Calculated properties

aqueous equilibrium [Al(H2O)6]³⁺ + C10H12N2O8⁴⁻ ⇌ [Al(C10H12N2O8)]⁻ + 6 H2O, ligand, in any protonation state: ethylenediaminetetraacetate by r2SCAN-D4/SMD//B3LYP-D4 with 12 explicit outer waters (remark: the same calculation in ωB97M-V/SMD missed its lab check; the method's mean absolute error on like measurements is 1.9 log units) → log K for binding at 25 °C 31.8